Calculated properties

(101) surface of α-cristobalite SiO₂ with a single-silanol density of 4.9 nm⁻², O atom (in CH4InO; bonded to H and In; accepting an H bond from O) of the adsorbed product of the step O-InMe2* + H2O → O-InMe(OH)* + CH4 (earlier: InMe3 binds at O-H and loses Me as CH4), adsorbate coverage of 0.61 per nm² / r²SCAN ΔSCF on r²SCAN+rVV10 geometries (remark: not checked against measurements; the product may have lower forms) / O 1s binding energy shift relative to O bonded to 2 H in gas-phase H₂O: -2.52 eV / initial-state contribution to the O 1s core-level shift relative to O bonded to 2 H in gas-phase H₂O: 0.02 eV / final-state term of ΔBE(O 1s) vs. gas-phase H₂O (reference O bonded to 2 H): -2.54 eV
amorphous Al₂O₃ with 7.2 OH per 100 Å² of surface, reaction C3H7O* + H2 → iPrOH + H* at a full inhibitor layer of isopropanol (bound by iPrOH + OH* → C3H7O* + H2O; 3.6 per nm²), A = 1.11 nm², P = 10 Pa / transition-state theory on rev-vdW-DF2//r²SCAN+rVV10 (remark: r2SCAN+rVV10 missed its lab check on layers' densities and losses; one patch of a glass that a learned potential made; the slab has a lower form) / Arrhenius activation energy Ea with the adsorbed state as initial state, T = 250 °C: 1.59 eV / log10 k_fwd (k_fwd in s⁻¹, adsorbed reactant) at 250 °C: -3.6 / base-10 logarithm of the reverse rate coefficient in s⁻¹ at 250 °C: 12.9 / −kB d ln k_des/d(1/T) of the gaseous product at 250 °C: 0.74 eV / log10 of the rate coefficient for desorption of the gaseous product in s⁻¹ at 250 °C: 10.9 / log10 of the reaction probability at 250 °C: -19.7